Computed values

* amorphous SiO2 surface model (OH coverage = 4.1 nm⁻²), band of the Si-O stretch of OH bonded to Si (mixed with the motion of the slab's own bonds; the higher in wavenumber of 2 such; one mode per cell) at the reacting site before the step O-H* + O-HfCl3* → (O)2HfCl2* + HCl (earlier: HfCl4 binds at O-H and loses Cl as HCl), 1.5 nm² cell: r2SCAN+rVV10 (remark: one small patch, and a learned potential made the glass) mean length of the stretching bonds 1.590 Å, Cartesian force constant between the bond's two atoms (along the bond) 32.8 eV/Å², share of the named motion in the band 52 %